First-principles data

| formula | symmetry | system | functional | result |
|---|---|---|---|---|
| orthorhombic ordered WSi₀.₅Ge₀.₅ | Pmmm | on the lattice of Ti2SiGe | vdW-DF-cx | DOS within ~0.2 eV of EF 0.788 states/eV per atom; ⟨vF⟩ 5.148 10⁵ m/s |
| HfNbMo | Imma | - | r²SCAN+SOC | DOS within ~0.2 eV of EF 0.970 states/eV per atom |